When W(NtBu)2(NMe2)2 adsorbed on bare α-quartz SiO2(0001), closed by siloxane bridges (non-dissociative adsorption, θ = 0.70 nm⁻²) is calculated with r2SCAN+rVV10, the shortest nonbonded distance from adsorbate H to surface Si is 3.00 Å.
When HNMe2 adsorbed on Si(100)-(2×1), with one H on each dimer atom (non-dissociative adsorption, θ = 0.85 nm⁻²) is calculated with r2SCAN+rVV10, the shortest nonbonded distance from adsorbate H to surface Si is 3.02 Å.